{"formula": "dissociative electron ionisation of an isolated MoHCl2 molecule into MoCl2⁺, atomic hydrogen and 2 outgoing electrons", "xc": "ωB97M-V//ωB97X-D3(BJ)", "remark": "not checked against measurements", "minimum energy thermochemically required for the reaction at 0 K [eV]": 11.16}
{"formula": "acid dissociation equilibrium HNCS ⇌ H⁺ + NCS⁻ in aqueous solution", "case": "ligand, in any protonation state: thiocyanate", "xc": "ωB97M-V/SMD//B3LYP-D4 with 12 explicit outer waters", "remark": "the method's mean absolute error on like measurements is 1.1 log units; a structure keeps a stray imaginary mode", "pKa value at 25 °C": -2.5, "ΔrG⦵(25 °C) [kJ mol⁻¹]": -14.1}
{"formula": "hydroxylated monoclinic HfO2(-111), with 2.3 terminal OH and 2.3 bridging OH per nm²", "case": "band of the antisymmetric Hf-O stretch of O bonded to two Hf (mixed with the skeletal bend at Hf bonded to seven O; one mode per cell) at the reacting site after the step O-H* + Hf(OMe)4 → O-Hf(OMe)3* + MeOH, 1.3 nm² cell", "xc": "DFT-PBEsol", "remark": "not checked against measurements; the product may have lower forms", "IR intensity per cell with the field normal to the surface [km/mol]": 98}
{"formula": "SiH + SiH3O dissociation channel of the isolated SiH(OSiH3) molecule", "xc": "PBE0-D3(BJ)//ωB97X-D3(BJ)", "remark": "not checked against measurements", "bond dissociation energy at 0 K [eV]": 5.07}
{"formula": "CH3C(O)2CHC(CH2)O adsorbate on Ru(10-15)", "xc": "r2SCAN+rVV10//rev-vdW-DF2", "remark": "the same calculation in rev-vdW-DF2 missed its lab check", "ΔEf (vs. CH4(g), H2O(g), H2(g)) [eV]": 3.21}
{"formula": "hydroxylated m-ZrO2(-111) (per nm²: 2.3 terminal OH, 2.3 μ-OH, 2.3 H2O)", "case": "band of the bend of OH bonded to two Zr (the lower in wavenumber of 2 such; 3 modes per cell), 1.3 nm² per periodic cell", "xc": "DFT-PBEsol", "remark": "such values missed their lab check in r2SCAN+rVV10", "harmonic band position averaged over modes with intensities as weights [cm^-1]": 806}
{"formula": "initially bare CoSi2(111), ending in a Si-Co-Si trilayer, after adsorbing 0.9 H per nm²", "case": "removal of one surface atom as Co(g), 1.10 nm² slab cell", "xc": "r2SCAN+rVV10", "remark": "not checked against measurements; an upper bound", "energy of removal at the most favourable site found, using surface ligands where any are needed [eV]": 6.37}
{"formula": "hexagonal boron nitride", "case": "Mn at the B position", "xc": "DD-RSH-CAM", "remark": "less sure for a partly filled d or f shell; a charge may not be stable; this method missed its lab check", "(2-/-) double acceptor level above the valence band [eV]": 6.55, "(2-/-) double acceptor level below the conduction band [eV]": 0.18}
{"formula": "GaH2 + NH2 dissociation channel of the isolated GaH2(NH2) molecule", "xc": "CCSD(T)//ωB97X-D3(BJ)", "remark": "not checked against measurements", "bond dissociation energy at 0 K [eV]": 4.04}
{"formula": "bare α-Al2O3(0001)", "case": "N atom (bonded to N and C) of intact adsorbed benzotriazole, coverage 0.73 per nm²", "xc": "PBEsol ΔSCF on r2SCAN+rVV10 geometries", "remark": "its lab check passed, but had no case like this; less sure, as electrons probably drifted into a level that the hole pulls down", "N 1s XPS binding energy referred to the vacuum level of the surface before adsorption and calibrated to a single measured peak [eV]": 405.02}
{"formula": "bare TiSi2(001) in the C54 phase", "case": "reaction [C6H6N]* + MoCl5 → Cl* + [C6H6N]MoCl4 at a full inhibitor layer of aniline (bound by aniline → C6H6N* + H*; 4.5 per nm²), in-plane cell area 1.57 nm²", "xc": "optB88-vdW//r2SCAN+rVV10", "remark": "not checked against measurements; from a constrained structure, not a true saddle; the slab has a lower form", "ETS relative to the separated reactants [eV]": 1.09}
{"formula": "bare NiAl(110)", "case": "surface Ni atom (bonded to 6 Al and 4 Ni, and to Si and I of the adsorbate; level with the adsorbate-free surface's top heavy atom; one of 2 alike) beside intact adsorbed SiH2I2, coverage 1.08 per nm²", "xc": "PBEsol ΔSCF on r2SCAN+rVV10 geometries", "remark": "its lab check passed, but had no case like this; partly dissociated, with a bond stretched by over 18%", "nickel 2p3/2 electron binding energy below the Fermi level after calibration against a single experimental peak [eV]": 853.04, "binding energy offset of the nickel 2p3/2 photoemission peak from the substrate's own peak [eV]": 0.17}
{"formula": "B1 scandium monosulfide", "case": "r2SCAN-relaxed structure", "xc": "LAK + Boltzmann transport with a constant mean free path", "remark": "the same calculation in r2SCAN missed its lab check", "ordinary Hall effect (OHE) coefficient at 295 K (weak field, negative for electrons) [×10⁻¹⁰ m³/C]": -1.76}
{"formula": "gas-phase oxidative addition Rh(C2H4)Cp + CH3OH → RhH(C2H4)(CH3O)Cp", "xc": "ωB97M-V//ωB97X-D3(BJ)", "remark": "this method missed its lab check on transition metals' reaction enthalpies", "reaction enthalpy ΔHr (298 K) [kJ mol⁻¹]": -26.6, "ΔGr at 1 bar and 100 °C [kJ mol⁻¹]": 37.5, "ΔGr at 1 bar and 200 °C [kJ mol⁻¹]": 55.0, "ΔGr at 1 bar and 300 °C [kJ mol⁻¹]": 72.4, "ΔGr at 1 bar and 400 °C [kJ mol⁻¹]": 89.6}
{"formula": "H-passivated Si(100)-2×1 surface made up of H–Si–Si–H dimers", "case": "band of the Si-H stretch of SiH bonded to three Si (4 modes per cell) at the reacting site after the step Si-H* + MoCl5 → Si-MoCl4* + HCl, 1.2 nm² per periodic cell", "xc": "rev-vdW-DF2", "remark": "the product may have lower forms", "harmonic band position averaged over modes with intensities as weights [cm^-1]": 2106}
{"formula": "clean silver (111) surface", "case": "ordered monolayer of the thiol C18H38S (R-SH → RS* + ½ H2, R = octadecyl)", "xc": "rev-vdW-DF2", "remark": "not checked against measurements; without the metal adatoms that real thiolates bind; a small difference, which magnifies errors", "differential reaction energy per molecule from 3.97 to 4.63 molecules/nm² (negative = favorable) [eV]": -2.2, "differential reaction energy per molecule from 4.63 to 5.56 molecules/nm² (negative = favorable) [eV]": -2.2}